| crystal | symmetry | theory | La 5d electron count per atom (filled states) | normalized first moment of the occupied La 5d projected density of states about EF [eV] | La 4f electron count per atom (filled states) | normalized first moment of the occupied La 4f projected density of states about EF [eV] | Y 4d electron count per atom (filled states) | normalized first moment of the occupied Y 4d projected density of states about EF [eV] |
|---|---|---|---|---|---|---|---|---|
| Rh₂YLaGe₄ | Immm, No. 71 | r²SCAN | 2.0 | -2.35 | 0.2 | -1.75 | 2.2 | -2.82 |